- Co2ZnZr2 (Immm): r2SCAN density 7.67 g/cm³, ΔE vs. competing phases 40 meV/atom, E_coh 4.74 eV atom⁻¹, D(E_F) 0.58 per eV per atom
- AsCu5 (Cmmm): r²SCAN+rVV10 density 8.96 g/cm³, ΔE vs. competing phases 24 meV/atom, E_coh 3.93 eV atom⁻¹, D(E_F) 0.30 per eV per atom
- TaGe2 (P6222): r2SCAN density 11.26 g/cm³, E_coh 5.44 eV atom⁻¹, D(E_F) 0.39 per eV per atom [lab value: density = 11.392 g/cm³ (CrSi2 type, X-ray density)]
- LiGaSe2 (I-42d): r2SCAN density 4.17 g/cm³, ΔE vs. competing phases -83 meV/atom, E_coh 3.43 eV atom⁻¹ [lab value: LiGaSe2 (Pna21): density = 4.24 g/cm³ (single crystal, calculated from X-ray cell)]
- AsGePZn (I212121): r2SCAN density 4.78 g/cm³, ΔE vs. competing phases 7 meV/atom, E_coh 3.15 eV atom⁻¹
- Ag3Te2 (C2/m): r2SCAN density 7.39 g/cm³, ΔE vs. competing phases 16 meV/atom, E_coh 2.71 eV atom⁻¹
- ordered Zr0.5Ti0.5Zn (P4/mmm): r2SCAN density 6.69 g/cm³, ΔE vs. competing phases 19 meV/atom, E_coh 3.60 eV atom⁻¹, D(E_F) 0.18 per eV per atom
- AuCe3Pt8 (R3m): r2SCAN density 15.91 g/cm³, ΔE vs. competing phases -28 meV/atom, E_coh 6.07 eV atom⁻¹, D(E_F) 0.98 per eV per atom
- Ni2O4Ti (Cmmm): r2SCAN density 5.27 g/cm³, ΔE vs. competing phases 95 meV/atom, E_coh 5.63 eV atom⁻¹
- CaP2Zn2 (P-3m1): r²SCAN+rVV10 density 4.11 g/cm³, ΔE vs. competing phases -105 meV/atom, E_coh 3.38 eV atom⁻¹
- InS (Pnnm): r2SCAN density 4.91 g/cm³, ΔE vs. competing phases -37 meV/atom, E_coh 3.38 eV atom⁻¹ [lab value: density = 5.18 g/cm³]
- BaGeNi2 (Pmmn): r2SCAN density 6.63 g/cm³, ΔE vs. competing phases 19 meV/atom, E_coh 4.20 eV atom⁻¹, D(E_F) 0.45 per eV per atom
- B18Ba2Sr (P4/mmm): r2SCAN density 4.04 g/cm³, ΔE vs. competing phases 2 meV/atom, E_coh 6.10 eV atom⁻¹
- ordered LaTe0.75S0.25 (R-3m): r²SCAN+rVV10 density 6.40 g/cm³, ΔE vs. competing phases 16 meV/atom, E_coh 5.42 eV atom⁻¹, D(E_F) 0.55 per eV per atom
- Mg2ZnAl3 (P63/mmc): r2SCAN density 3.03 g/cm³, ΔE vs. competing phases 8 meV/atom, E_coh 2.65 eV atom⁻¹, D(E_F) 0.38 per eV per atom
- CTa2Zr (P4/nmm): r2SCAN density 12.14 g/cm³, E_coh 7.76 eV atom⁻¹, D(E_F) 0.645 per eV per atom